DFT results

With r2SCAN+U, we obtain for Br4FeLi2 [Cmmm] a hole effective mass along [001] of 3.4 m_0 and a hole effective mass along a of 25 m_0.

Calculations on InMnO6Te [Pc] with r2SCAN+U yield a hole effective mass at 10° from the a axis of 1.8 m_0, a hole effective mass along the b axis of 2.1 m_0 and a hole effective mass at 10° from the normal to the ab plane of 5.8 m_0.

Calculations on InMgO3Rb [Cmcm] with DFT (r2SCAN) yield a hole effective mass along [001] of 1.7 m_0, a hole effective mass along a of 1.9 m_0 and a hole effective mass along the b axis of 7.8 m_0.

With DFT (r2SCAN), we obtain for PbGaTaO5 [C2/c] a hole effective mass mh* at 13° from the (100) normal of 0.53 m_0, a hole effective mass along the b axis of 0.65 m_0 and a m* of holes at 13° from the c-axis of 2.1 m_0.

With r2SCAN+rVV10, we obtain for C12H14N2O [P-1] a hole mass along an axis tilted 5° from [10−1] of 8.0 m_0 and an effective mass of holes at 4° to the b-axis of 18 m_0.

With r2SCAN+rVV10, we obtain for Bi3K3Na2Sn [Ibca] a hole effective mass along [001] of 0.41 m_0, a hole effective mass along a of 0.52 m_0 and a hole effective mass along the b axis of 24 m_0.

Calculations on BaGaH4I [C2/m] with DFT (r2SCAN) yield a hole mass along an axis tilted 6° from [10−1] of 1.4 m_0, a hole effective mass along the b axis of 5.0 m_0 and a hole mass along an axis tilted 29° from [101] of 5.3 m_0.

With DFT (r2SCAN), we obtain for O7SrV2Zn [P21/c] a hole effective mass along the b axis of 3.5 m_0 and a hole effective mass along a of 4.3 m_0.

Calculations on Cl6Cr2Cs [P-31m] with r2SCAN+U+rVV10 yield a hole effective mass in the ab plane of 16 m_0 and a hole effective mass along [001] of 11 m_0.

Calculations on K3O8P2Sc [P-3] with DFT (r2SCAN) yield a hole effective mass in the ab plane of 7.5 m_0 and a hole effective mass along [001] of 6.6 m_0.

With DFT (r2SCAN), we obtain for La2AgCuO2S2 [P-4m2] a hole effective mass in the ab plane of 0.84 m_0 and a hole effective mass along [001] of 2.8 m_0.

With DFT (r2SCAN), we obtain for CsFeHfS3 [P-1] a hole mass along an axis tilted 21° from [111] of 3.8 m_0 and a hole mass along an axis tilted 5° from [1−1−1] of 31 m_0.

Calculations on Br5FTl6 [C2/m] with r2SCAN+rVV10 yield a hole mass along an axis tilted 9° from [10−1] of 0.35 m_0, a hole mass along an axis tilted 11° from [101] of 0.47 m_0 and a hole effective mass along the b axis of 0.68 m_0.

Calculations on PKU-5 (Al4B6O15) with DFT (r2SCAN) yield a hole effective mass in the ab plane of 9.9 m_0 and a hole effective mass along [001] of 2.4 m_0.

With DFT (r2SCAN), we obtain for LiO2Pr [P21/c] a hole mass along an axis tilted 3° from [101] of 0.83 m_0, a hole mass along an axis tilted 3° from [10−1] of 3.0 m_0 and a hole effective mass along the b axis of 7.4 m_0.

With r2SCAN+rVV10, we obtain for C17H22N2O2 [P1] a hole effective mass at 2° from the a axis of 1.6 m_0 and a hole mass 5° off the (010) normal of 6.2 m_0.

With DFT (r2SCAN), we obtain for CaNF [C2/m] a hole effective mass along the b axis of 1.7 m_0 and a hole effective mass along a of 6.0 m_0.

With r2SCAN+U, we obtain for Na2NiMnO4 [P2/m] a hole effective mass along the b axis of 0.68 m_0 and a hole effective mass along a of 1.5 m_0.

With DFT (r2SCAN), we obtain for CsRbV2O6 [C2/c] a hole effective mass along the b axis of 10 m_0, a hole effective mass along a of 13 m_0 and a hole effective mass along [001] of 49 m_0.

With r2SCAN+rVV10, we obtain for Bi2K3Se6Y [C2/m] a hole effective mass along the b axis of 0.58 m_0 and a hole effective mass along a of 0.62 m_0.

With DFT (r2SCAN), we obtain for AlCo2Nb2Sb [I-42d] a hole effective mass in the ab plane of 0.50 m_0 and a hole effective mass along [001] of 1.8 m_0.

With r2SCAN+U, we obtain for NaNdFeWO6 [P21] a hole effective mass along the b axis of 2.6 m_0.

With r2SCAN+U, we obtain for FeKO3Yb [Cmcm] a hole effective mass along [001] of 4.5 m_0, a hole effective mass along a of 12 m_0 and a hole effective mass along the b axis of 23 m_0.

With r2SCAN+U, we obtain for MgMn2F6 [R-3] a hole effective mass in the ab plane of 20 m_0.

Calculations on F3O3V2 [C2] with r2SCAN+U yield a hole effective mass along the b axis of 3.4 m_0.

With r2SCAN+U, we obtain for Mn7O24P6 [P-1] a hole effective mass at 3° from the a axis of 2.0 m_0 and a hole effective mass at 4° from the normal to the ab plane of 30 m_0.

With DFT (r2SCAN), we obtain for Ag2Cs3F9 [P-3m1] a hole effective mass in the ab plane of 6.3 m_0.

Calculations on BMnNiO4 [Pc] with r2SCAN+U yield a hole effective mass along a of 1.7 m_0 and a hole effective mass perpendicular to the ab plane of 48 m_0.

With DFT (r2SCAN), we obtain for AlBBeO7Y2 [P21] a hole effective mass mh* at 2° from the (100) normal of 3.0 m_0, a hole effective mass along the b axis of 7.9 m_0 and a m* of holes at 2° from the c-axis of 10 m_0.

With r2SCAN+rVV10, we obtain for C6H4KN3O3S [P212121] a hole effective mass along [001] of 6.4 m_0, a hole effective mass along a of 7.5 m_0 and a hole effective mass along the b axis of 43 m_0.

With r2SCAN+U, we obtain for CoMn2O9Sr4 [P1] a hole effective mass mh* at 2° from the (100) normal of 3.3 m_0, a hole mass along an axis tilted 2° from [011] of 18 m_0 and an effective hole mass mh parallel to [01−1] of 50 m_0.

With r2SCAN+rVV10, we obtain for C12H13N2O8V [P-1] a hole effective mass at 2° from the a axis of 14 m_0.